## AsPd₄ in P4̄2₁c, (101) facet, slab thickness = 7.6 Å
r2SCAN+SOC results
mean density of states in a window of roughly ±0.2 eV centred on EF: 0.557 states/eV per atom

## MoNi₃Pt₃ in P6₃/m, (0001) facet, slab thickness = 8.6 Å
DFT-HSE06 results
mean density of states in a window of roughly ±0.2 eV centred on EF: 0.636 states/eV per atom

## AuCuPd₄ in P4/mmm
DFT-r2SCAN results
mean density of states in a window of roughly ±0.2 eV centred on EF: 1.212 states/eV per atom

## AlAu₆Pd₂, (100)-oriented film, film thickness ~14 Å, plane indexed on the ordered lattice
vdW-DF3-opt2 results
mean density of states in a window of roughly ±0.2 eV centred on EF: 0.331 states/eV per atom

## Pt4Ni5 in C2/m
DFT-r2SCAN results
mean density of states in a window of roughly ±0.2 eV centred on EF: 1.038 states/eV per atom
near-EF spin polarization: -69.03 %
max. atomic spin moment ms: 0.950 Bohr magnetons

## AgInSn₂ in P4/mmm, (110) facet, slab thickness = 7.0 Å
DFT-PBEsol results
mean density of states in a window of roughly ±0.2 eV centred on EF: 0.382 states/eV per atom

## AlRuZr in Cmcm, (100) facet, slab thickness = 8.2 Å
optB88-vdW results
mean density of states in a window of roughly ±0.2 eV centred on EF: 0.629 states/eV per atom

## Co₃Fe₂Mn in Cmmm
DFT-r2SCAN results
mean density of states in a window of roughly ±0.2 eV centred on EF: 0.505 states/eV per atom
near-EF spin polarization: -39.77 %
max. atomic spin moment ms: 3.308 Bohr magnetons